Simulation summary

With r2SCAN, we obtain for LiLaV2O7 (I-4m2) (+3% uniaxial strain along [110]) an electron band mass of 0.50 mₑ.
In experiments on CsI (CsCl type, Pm-3m) at ambient pressure, the electron mass is 0.42 m_e (band mass, not polaron mass). With PBEsol+D3(BJ), we obtain for B2 CsI (4 GPa) an electron band mass of 0.40 mₑ.
With mBJ, we obtain for Rb$_{2}$MnTe$_{2}$ (Ibam, no. 72) a magnetization M of 1.0 μB/atom.
Calculations on Pt$_{2}$PdNiSi$_{4}$ (Pm, no. 6) with LAK yield a cell volume per atom of 15 Å³/atom.
Calculations on TiW$_{2}$NbSi$_{4}$ (Pmm2, no. 25) with PET-OMat-S (machine-learned potential) yield a G$_{VRH}$ of 43.55 GPa, a Young's modulus (Voigt–Reuss–Hill average) of 120.2 GPa, a ν$_{VRH}$ of 0.380, a speed of sound (longitudinal, polycrystalline) of 5.153 km/s, an aggregate shear-wave velocity V$_{S}$ of 2.264 km/s and a Debye temperature from elastic constants of 307.4 K.
With vdW-DF-C09, we obtain for TiPtSe$_{4}$ (P2/m, no. 10) a computed bandgap energy of 0.0 eV.
Experimentally, Ag (Fm-3m) has a bulk modulus of 103.6 GPa. Calculations on Ag with LDA yield a bulk modulus B$_{0}$ of 139 GPa.
When unstrained MgO (phase not stated) is measured, the static permittivity is 9.65 (298 K, 10 kHz to 1 MHz). Calculations on B4 MgO (biaxially strained by +2% in the (10$\bar{1}$0) plane) with PBE yield a static dielectric constant of 6.
Calculations on Ir$_{2}$PtNiAl$_{4}$ (Pm, no. 6) (using the Ir$_{2}$PtNiSi$_{4}$ cell parameters) with PBE yield an electronic DOS in a window of about ±0.2 eV centered on the Fermi energy of 0.419 states/eV per atom.
With TPSS, we obtain for Ca$_{3}$CTe (Pm$\bar{3}$m, no. 221) a bulk modulus B$_{0}$ of 44 GPa.
Calculations on Ga$_{4}$Al$_{2}$P$_{3}$As$_{3}$ (P3m1, no. 156) with RPBE yield a harmonic average of the effective mass of holes over crystal directions of 0.222 mₑ.
Experimentally, unstrained BaTiO3 (tetragonal, P4mm) has a band gap of 3.3 eV. Calculations on BaTiO3 (Amm2) (-1.5% biaxial strain in the (010) plane) with HSEsol yield a computed bandgap energy of 3.7 eV.
Calculations on PbCdSSe (P4/mmm, no. 123) with PET-OMat-S (machine-learned potential) (remark: without LO-TO splitting) yield a highest Γ-point phonon frequency of 120 1/cm.
With rVV10, we obtain for CuH4CoO4 (P-1) a cell volume per atom of 8 Å³/atom.
With HSE06, we obtain for Ba$_{2}$TiPbO$_{6}$ (P4/mmm, no. 123) a computed direct band gap of 2.380 eV.
With LDA, we obtain for BaMnAsCl (Cm) a maximum site-projected spin moment of 3.861 Bohr magnetons.